Relaxed structures from a DFT study of Ru on Si's site at the 90° Shockley partial in Si (Fd-3m)

They can include metastable forms and reference structures, such as a clean host or a free molecule. Learned potentials proposed many of the starting structures, and made any amorphous part.

The defect in the dipole's cell (RuSi575, charge -2), relaxed in r2SCAN:
576
Lattice="18.8433 -18.9121 -0.0004 21.0148 18.9121 -0.0003 0 0 15.3992" pbc="T T T"
Si 16.442 -13.003 0.036
Si 23.079 -12.996 0.043
Si 18.658 -12.212 0.034
Si 25.251 -12.163 0.039
Si 11.926 -9.859 0.025
Si 7.472 -6.658 0.048
Si 9.704 -5.789 0.044
Si 30.717 3.355 0.04
Si 30.711 5.776 0.035
Si 32.94 6.651 0.037
Si 26.252 9.056 0.006
Si 28.493 9.855 0.029
Si 21.746 12.21 0.027
Si 17.317 13.017 0.018
Si 23.963 12.996 0.042
Si 17.203 15.368 0.048
Si 21.002 -16.156 0.09
Si 16.529 -15.365 0.069
Si 9.695 -3.372 0.065
Si 31.755 -2.851 0.066
Si 5.062 -2.751 0.1
Si 37.865 -0.396 0.124
Si 35.564 0.372 0.132
Si 35.328 2.74 0.068
Si 8.648 2.897 0.127
Si 4.335 3.564 0.097
Si 23.865 15.356 0.078
Si 19.386 16.164 0.067
Si 4.738 -0.394 0.249
Si 2.481 0.399 0.171
Si 31.266 -0.571 0.387
Si 9.093 0.618 0.53
Si 11.364 0.629 1.424
Si 29.064 -0.608 1.545
Si 15.758 -0.394 1.699
Si 26.433 -3.591 1.836
Si 13.152 -3.473 1.824
Si 19.898 -3.542 1.844
Si 28.645 -2.9 1.816
Si 15.455 -2.74 1.823
Si 22.131 -2.738 1.845
Si 22.405 -0.387 1.801
Si 18.024 0.397 1.769
Si 24.655 0.402 1.774
Si 18.291 2.749 1.823
Si 11.778 2.912 1.785
Si 20.53 3.547 1.841
Si 13.994 3.598 1.805
Si 14.053 5.937 1.842
Si 15.29 -9.844 1.925
Si 21.942 -9.849 1.921
Si 28.519 -9.801 1.873
Si 17.521 -9.059 1.917
Si 24.138 -9.041 1.914
Si 30.736 -6.798 1.876
Si 17.557 -6.695 1.88
Si 24.161 -6.698 1.88
Si 32.906 -5.962 1.937
Si 13.085 -5.855 1.878
Si 19.789 -5.902 1.877
Si 26.366 -5.928 1.861
Si 24.97 2.748 1.852
Si 27.269 3.485 1.867
Si 20.631 5.908 1.872
Si 27.334 5.863 1.902
Si 16.255 6.72 1.854
Si 22.867 6.695 1.887
Si 9.685 6.796 1.865
Si 16.268 9.07 1.878
Si 22.894 9.06 1.919
Si 11.904 9.802 1.874
Si 25.127 9.846 1.935
Si 18.47 9.859 1.906
Si 18.426 12.214 1.935
Si 17.681 -16.148 1.997
Si 19.88 -15.356 2.004
Si 13.085 -13.027 1.967
Si 19.779 -13 1.964
Si 15.311 -12.216 1.957
Si 21.977 -12.203 1.961
Si 10.812 -9.03 1.953
Si 10.826 -6.623 1.956
Si 6.314 -5.889 1.978
Si 32.837 -3.63 1.978
Si 6.241 -3.516 2.014
Si 34.973 -2.755 1.999
Si 8.463 -2.65 2.026
Si 38.986 0.401 2.037
Si 31.947 2.65 1.998
Si 5.436 2.766 2.032
Si 34.169 3.513 1.99
Si 7.565 3.658 2.04
Si 7.506 5.989 1.97
Si 29.596 6.622 1.951
Si 29.608 9.028 1.954
Si 25.1 12.217 1.964
Si 20.626 13.004 1.952
Si 20.519 15.361 1.984
Si 22.719 16.149 2.004
Si 1.389 -0.403 2.071
Si 34.592 -0.408 2.138
Si 5.805 0.419 2.2
Si 32.299 0.301 2.266
Si 8.086 -0.312 2.388
Si 12.382 -0.303 3.422
Si 28.067 0.292 3.548
Si 14.679 0.407 3.599
Si 12.027 -2.645 3.741
Si 19.093 -0.396 3.712
Si 25.767 -0.396 3.662
Si 21.351 0.407 3.736
Si 15.002 2.753 3.724
Si 17.223 3.55 3.749
Si 10.774 3.757 3.737
Si 18.637 -9.843 3.847
Si 25.223 -9.827 3.843
Si 14.167 -9.05 3.846
Si 20.851 -9.049 3.841
Si 27.42 -9.05 3.8
Si 14.198 -6.669 3.808
Si 20.886 -6.69 3.806
Si 27.423 -6.73 3.788
Si 29.641 -6.052 3.786
Si 16.452 -5.902 3.8
Si 23.1 -5.887 3.801
Si 29.645 -3.747 3.757
Si 16.554 -3.538 3.758
Si 23.21 -3.53 3.769
Si 18.815 -2.748 3.765
Si 25.432 -2.741 3.754
Si 28.401 2.648 3.776
Si 21.614 2.76 3.769
Si 23.876 3.543 3.783
Si 17.318 5.913 3.784
Si 23.972 5.907 3.812
Si 10.78 6.061 3.777
Si 13 6.737 3.776
Si 19.538 6.701 3.8
Si 26.227 6.675 3.831
Si 13.002 9.055 3.797
Si 19.562 9.06 3.831
Si 15.198 9.836 3.819
Si 21.78 9.85 3.846
Si 15.166 12.166 3.849
Si 20.999 -16.155 3.938
Si 16.552 -15.352 3.92
Si 16.454 -12.992 3.887
Si 23.079 -12.995 3.893
Si 18.668 -12.204 3.884
Si 25.252 -12.161 3.888
Si 11.928 -9.853 3.877
Si 7.472 -6.658 3.898
Si 9.704 -5.789 3.894
Si 9.695 -3.372 3.915
Si 31.778 -2.888 3.93
Si 5.058 -2.75 3.948
Si 35.358 2.757 3.923
Si 30.733 3.379 3.898
Si 4.333 3.564 3.945
Si 30.717 5.792 3.887
Si 32.949 6.66 3.889
Si 26.252 9.055 3.858
Si 28.493 9.854 3.88
Si 21.741 12.212 3.877
Si 17.339 13.001 3.871
Si 23.959 12.997 3.892
Si 17.242 15.353 3.908
Si 23.858 15.358 3.928
Si 19.418 16.159 3.92
Si 37.961 -0.392 3.985
Si 2.465 0.398 4.011
Si 35.718 0.404 4.012
Si 8.647 2.895 3.978
Si 4.726 -0.394 4.093
Si 31.324 -0.609 4.273
Si 9.091 0.617 4.381
Si 11.362 0.628 5.275
Si 29.123 -0.601 5.41
Si 15.754 -0.394 5.553
Si 18.018 0.399 5.627
Si 24.738 0.393 5.632
Si 11.777 2.911 5.637
Si 28.52 -9.798 5.721
Si 30.738 -6.787 5.717
Si 17.563 -6.69 5.73
Si 24.171 -6.689 5.729
Si 13.085 -5.855 5.729
Si 19.796 -5.897 5.727
Si 26.376 -5.915 5.71
Si 26.452 -3.575 5.684
Si 13.151 -3.473 5.676
Si 19.91 -3.537 5.691
Si 28.671 -2.89 5.669
Si 15.453 -2.74 5.677
Si 22.148 -2.733 5.691
Si 22.458 -0.385 5.652
Si 24.991 2.744 5.7
Si 18.289 2.752 5.674
Si 20.529 3.549 5.697
Si 27.292 3.469 5.715
Si 13.993 3.598 5.658
Si 14.053 5.937 5.699
Si 20.63 5.91 5.725
Si 27.344 5.852 5.749
Si 16.255 6.719 5.719
Si 22.866 6.696 5.741
Si 9.684 6.798 5.713
Si 11.903 9.81 5.718
Si 13.095 -13.018 5.818
Si 19.784 -12.995 5.816
Si 15.32 -12.209 5.808
Si 21.981 -12.198 5.812
Si 15.296 -9.839 5.775
Si 21.948 -9.843 5.771
Si 17.527 -9.054 5.767
Si 10.814 -9.028 5.804
Si 24.144 -9.034 5.764
Si 10.826 -6.623 5.807
Si 32.924 -5.994 5.781
Si 6.312 -5.886 5.826
Si 32.877 -3.675 5.822
Si 34.998 -2.766 5.841
Si 31.971 2.657 5.843
Si 34.186 3.523 5.842
Si 7.505 5.99 5.819
Si 29.602 6.622 5.807
Si 29.609 9.028 5.806
Si 16.269 9.067 5.757
Si 22.893 9.061 5.77
Si 25.126 9.845 5.785
Si 18.472 9.857 5.762
Si 18.43 12.21 5.798
Si 25.098 12.217 5.814
Si 20.629 13.003 5.81
Si 20.522 15.359 5.849
Si 17.691 -16.144 5.854
Si 19.888 -15.352 5.857
Si 6.238 -3.514 5.862
Si 8.461 -2.65 5.875
Si 1.41 -0.4 5.938
Si 39.022 0.408 5.916
Si 5.433 2.767 5.882
Si 7.563 3.658 5.889
Si 22.722 16.15 5.862
Si 34.684 -0.409 5.953
Si 32.434 0.322 6.048
Si 5.795 0.418 6.047
Si 8.079 -0.312 6.236
Si 12.377 -0.304 7.272
Si 14.672 0.406 7.449
Si 25.861 -0.389 7.54
Si 28.205 0.287 7.505
Si 27.423 -9.045 7.648
Si 27.433 -6.726 7.634
Si 29.65 -6.043 7.633
Si 16.455 -5.901 7.649
Si 29.679 -3.741 7.605
Si 16.56 -3.537 7.607
Si 23.223 -3.521 7.616
Si 18.824 -2.747 7.613
Si 25.447 -2.725 7.602
Si 12.025 -2.646 7.592
Si 19.111 -0.396 7.557
Si 21.381 0.402 7.582
Si 28.423 2.648 7.634
Si 15 2.751 7.575
Si 21.625 2.756 7.618
Si 17.221 3.546 7.602
Si 23.891 3.533 7.634
Si 10.773 3.761 7.586
Si 17.321 5.905 7.638
Si 10.779 6.067 7.627
Si 12.997 6.75 7.627
Si 16.456 -12.992 7.739
Si 23.081 -12.993 7.744
Si 18.67 -12.202 7.735
Si 25.253 -12.158 7.738
Si 11.931 -9.854 7.727
Si 18.64 -9.841 7.697
Si 25.227 -9.823 7.693
Si 14.169 -9.05 7.696
Si 20.855 -9.045 7.691
Si 7.47 -6.655 7.746
Si 14.2 -6.668 7.658
Si 20.893 -6.686 7.655
Si 23.108 -5.879 7.651
Si 9.703 -5.788 7.744
Si 30.728 5.78 7.736
Si 23.977 5.9 7.662
Si 19.538 6.702 7.652
Si 26.233 6.665 7.679
Si 32.953 6.659 7.741
Si 26.254 9.05 7.706
Si 12.996 9.072 7.651
Si 19.565 9.061 7.686
Si 15.186 9.869 7.69
Si 21.781 9.851 7.698
Si 28.492 9.858 7.728
Si 15.142 12.211 7.742
Si 21.745 12.212 7.732
Si 17.33 13.006 7.727
Si 23.961 12.998 7.744
Si 21.001 -16.153 7.793
Si 16.551 -15.352 7.773
Si 9.693 -3.372 7.765
Si 31.828 -2.913 7.751
Si 5.06 -2.749 7.801
Si 37.955 -0.39 7.845
Si 35.359 2.752 7.778
Si 8.646 2.897 7.827
Si 30.75 3.362 7.757
Si 4.335 3.566 7.797
Si 17.224 15.354 7.778
Si 23.862 15.359 7.782
Si 19.404 16.16 7.78
Si 2.473 0.401 7.878
Si 35.708 0.398 7.884
Si 31.515 -0.616 7.989
Si 4.732 -0.393 7.951
Si 9.087 0.618 8.229
Si 11.359 0.629 9.124
Si 29.427 -0.614 9.333
Si 15.754 -0.395 9.397
Si 26.481 -3.564 9.514
Si 13.152 -3.473 9.524
Si 19.916 -3.538 9.54
Si 28.695 -2.858 9.505
Si 15.454 -2.74 9.524
Si 22.157 -2.733 9.54
Si 22.477 -0.387 9.506
Si 18.019 0.397 9.467
Si 24.777 0.375 9.492
Si 18.292 2.748 9.522
Si 11.775 2.911 9.485
Si 20.531 3.549 9.541
Si 13.991 3.599 9.506
Si 14.051 5.939 9.546
Si 15.293 -9.845 9.625
Si 21.95 -9.842 9.621
Si 28.52 -9.789 9.573
Si 17.524 -9.057 9.616
Si 24.146 -9.03 9.613
Si 30.728 -6.761 9.582
Si 17.563 -6.692 9.578
Si 24.18 -6.684 9.577
Si 13.085 -5.855 9.578
Si 19.797 -5.898 9.575
Si 26.386 -5.905 9.555
Si 25.002 2.732 9.555
Si 27.3 3.46 9.568
Si 27.348 5.846 9.601
Si 20.632 5.909 9.573
Si 29.601 6.629 9.646
Si 16.254 6.717 9.567
Si 22.867 6.696 9.587
Si 9.685 6.806 9.564
Si 29.608 9.032 9.649
Si 16.269 9.065 9.604
Si 22.895 9.061 9.619
Si 11.9 9.832 9.574
Si 25.128 9.845 9.632
Si 18.47 9.861 9.613
Si 17.685 -16.146 9.709
Si 19.883 -15.353 9.71
Si 13.087 -13.039 9.668
Si 19.783 -12.996 9.667
Si 15.311 -12.219 9.658
Si 21.981 -12.198 9.663
Si 10.814 -9.028 9.652
Si 10.827 -6.623 9.656
Si 6.314 -5.888 9.678
Si 32.884 -5.893 9.672
Si 6.24 -3.515 9.714
Si 34.952 -2.757 9.701
Si 8.462 -2.649 9.726
Si 31.959 2.579 9.7
Si 5.436 2.768 9.733
Si 34.165 3.494 9.692
Si 7.565 3.661 9.74
Si 7.507 5.994 9.67
Si 18.426 12.215 9.651
Si 25.101 12.217 9.664
Si 20.627 13.005 9.661
Si 20.521 15.362 9.701
Si 22.72 16.151 9.713
Si 32.771 -3.542 9.781
Si 1.399 -0.4 9.796
Si 34.647 -0.403 9.82
Si 39.002 0.404 9.784
Si 5.8 0.42 9.902
Si 32.359 0.204 9.971
Si 8.082 -0.311 10.089
Si 12.379 -0.303 11.12
Si 14.675 0.407 11.296
Si 12.027 -2.646 11.441
Si 19.099 -0.398 11.398
Si 25.913 -0.44 11.389
Si 28.235 0.272 11.363
Si 21.359 0.404 11.411
Si 15.001 2.752 11.422
Si 17.223 3.545 11.448
Si 10.773 3.761 11.436
Si 18.636 -9.846 11.546
Si 25.227 -9.82 11.542
Si 14.168 -9.051 11.545
Si 20.851 -9.05 11.54
Si 27.421 -9.033 11.498
Si 14.2 -6.669 11.507
Si 20.891 -6.69 11.503
Si 27.429 -6.711 11.488
Si 29.639 -6.002 11.495
Si 16.454 -5.902 11.498
Si 23.107 -5.887 11.499
Si 29.645 -3.686 11.479
Si 16.559 -3.539 11.455
Si 23.231 -3.529 11.464
Si 25.47 -2.765 11.455
Si 18.822 -2.749 11.458
Si 28.429 2.65 11.499
Si 21.621 2.757 11.463
Si 23.885 3.538 11.473
Si 17.321 5.905 11.486
Si 23.976 5.903 11.507
Si 10.779 6.067 11.476
Si 12.997 6.748 11.474
Si 19.538 6.702 11.5
Si 26.231 6.672 11.523
Si 12.996 9.068 11.494
Si 19.565 9.062 11.534
Si 15.185 9.866 11.53
Si 21.782 9.851 11.546
Si 21.001 -16.154 11.643
Si 16.535 -15.361 11.625
Si 16.447 -13 11.589
Si 23.081 -12.992 11.593
Si 18.662 -12.208 11.585
Si 25.254 -12.155 11.588
Si 11.931 -9.854 11.575
Si 7.473 -6.659 11.596
Si 9.704 -5.789 11.593
Si 9.695 -3.372 11.614
Si 31.598 -2.455 11.585
Ru 30.707 -0.258 11.612
Si 35.34 2.736 11.63
Si 30.743 3.39 11.582
Si 4.335 3.566 11.647
Si 30.72 5.798 11.575
Si 32.948 6.659 11.585
Si 26.254 9.053 11.553
Si 28.495 9.854 11.578
Si 15.137 12.206 11.568
Si 21.745 12.212 11.58
Si 17.321 13.016 11.577
Si 23.962 12.997 11.593
Si 17.214 15.366 11.617
Si 23.862 15.358 11.632
Si 19.397 16.162 11.629
Si 5.06 -2.75 11.652
Si 37.923 -0.394 11.715
Si 2.471 0.399 11.729
Si 8.648 2.897 11.677
Si 4.731 -0.393 11.802
Si 35.654 0.377 11.763
Si 9.092 0.619 12.079
Si 11.364 0.63 12.974
Si 15.753 -0.395 13.246
Si 22.45 -0.387 13.324
Si 18.017 0.396 13.314
Si 24.728 0.385 13.282
Si 11.778 2.912 13.334
Si 28.518 -9.79 13.418
Si 30.725 -6.774 13.412
Si 17.56 -6.697 13.427
Si 24.153 -6.711 13.432
Si 13.085 -5.856 13.427
Si 19.794 -5.902 13.423
Si 26.353 -5.949 13.417
Si 26.413 -3.623 13.41
Si 13.152 -3.474 13.374
Si 19.912 -3.541 13.385
Si 32.742 -3.49 13.428
Si 28.604 -2.927 13.419
Si 15.454 -2.741 13.372
Si 22.152 -2.737 13.382
Si 29.078 -0.654 13.359
Si 18.291 2.747 13.37
Si 24.99 2.738 13.391
Si 20.529 3.548 13.388
Si 27.285 3.484 13.409
Si 13.993 3.599 13.355
Si 14.052 5.939 13.393
Si 20.632 5.908 13.421
Si 27.339 5.861 13.448
Si 16.255 6.717 13.414
Si 22.867 6.696 13.434
Si 9.684 6.805 13.412
Si 16.268 9.065 13.446
Si 11.9 9.822 13.416
Si 13.068 -13.051 13.515
Si 19.778 -13.002 13.515
Si 15.297 -12.229 13.506
Si 21.974 -12.207 13.512
Si 15.286 -9.853 13.474
Si 21.938 -9.854 13.471
Si 17.518 -9.063 13.466
Si 24.132 -9.05 13.464
Si 10.813 -9.03 13.502
Si 10.826 -6.624 13.506
Si 6.315 -5.888 13.526
Si 32.86 -5.859 13.45
Si 34.928 -2.742 13.532
Si 31.898 2.591 13.522
Si 34.132 3.477 13.537
Si 7.507 5.993 13.518
Si 29.6 6.622 13.499
Si 29.609 9.027 13.504
Si 22.896 9.061 13.467
Si 25.129 9.845 13.481
Si 18.469 9.862 13.461
Si 18.424 12.217 13.494
Si 25.102 12.216 13.512
Si 20.626 13.004 13.509
Si 20.517 15.36 13.545
Si 17.681 -16.15 13.555
Si 19.879 -15.357 13.558
Si 6.242 -3.516 13.563
Si 8.464 -2.65 13.575
Si 1.397 -0.402 13.647
Si 34.416 -0.421 13.625
Si 31.979 0.18 13.571
Si 38.999 0.402 13.629
Si 5.437 2.768 13.582
Si 7.566 3.661 13.589
Si 22.718 16.149 13.562
Si 5.805 0.42 13.749
Si 8.086 -0.311 13.937
Si 12.381 -0.304 14.97
Si 14.677 0.406 15.147
Si 19.1 -0.397 15.246
Si 25.707 -0.401 15.238
Si 27.964 0.322 15.151
Si 27.42 -6.74 15.342
Si 29.642 -6.074 15.347
Si 16.453 -5.904 15.347
Si 29.645 -3.779 15.324
Si 16.559 -3.539 15.304
Si 23.192 -3.536 15.324
Si 25.406 -2.75 15.313
Si 18.822 -2.75 15.307
Si 12.027 -2.646 15.29
Si 21.362 0.404 15.257
Si 28.379 2.658 15.34
Si 15.002 2.751 15.271
Si 21.618 2.757 15.311
Si 17.224 3.542 15.297
Si 23.882 3.539 15.319
Si 10.774 3.761 15.285
Si 17.323 5.901 15.332
Si 10.779 6.067 15.324
Si 12.998 6.747 15.323
Si 19.54 6.7 15.348
Si 12.996 9.068 15.34
Si 18.631 -9.85 15.396
Si 25.221 -9.831 15.393
Si 14.164 -9.054 15.394
Si 20.845 -9.055 15.39
Si 27.418 -9.056 15.352
Si 14.198 -6.671 15.356
Si 20.879 -6.696 15.356
Si 23.091 -5.893 15.351
Si 23.974 5.905 15.356
Si 26.227 6.676 15.375
Si 19.566 9.06 15.38
Si 21.783 9.849 15.395
Si 15.178 9.885 15.358
Si 15.125 12.235 15.371
